AuAg3 in I4/mmm, -1% biaxial strain in the (001) plane
functional: r2SCAN
DOS within ~0.2 eV of E<sub>F</sub>: 0.250 states/eV per atom
mean Fermi speed: 13.41 10⁵ m/s
strain energy E<sub>s</sub>: 1.187 meV/atom
average in-plane normal stress (+ tensile, − compressive): -1.060 GPa

Hf<sub>3</sub>Ga in No. 223
functional: PET-OMAD-S (machine-learned potential)
VRH shear modulus G: 45.28 GPa
Hill-averaged Young's modulus: 119.0 GPa
elastic tensor component C<sub>11</sub>: 205.2 GPa
elastic tensor component C<sub>12</sub>: 56.88 GPa
elastic tensor component C<sub>44</sub>: 32.17 GPa
VRH Poisson's ratio: 0.314

ordered LuIn<sub>1.5</sub>Ga<sub>1.5</sub>N<sub>4</sub> in No. 156
functional: PET-MAD-S 1.6 (machine-learned potential)
bulk modulus: 147 GPa

InP in P42/mnm
functional: r2SCAN
VRH shear modulus G: 23.69 GPa
Hill-averaged Young's modulus: 63.14 GPa
ΔE relative to the ZB phase: 71.97 meV/atom
VRH Poisson's ratio: 0.333
empirical-model Hv: 3.577 GPa
observed: InP (F-43m): microindentation hardness 4.1 GPa; InP (zincblende, F-43m): shear modulus 36.5 GPa (isotropic polycrystal average), Young's modulus 92 GPa (single crystal, 300 K, any direction within (111) plane, derived from measured elastic constants, ultrasound velocity), Poisson's ratio 0.369 (300 K, stress and strain within {111} plane; derived from measured elastic constants, ultrasonic wave velocity)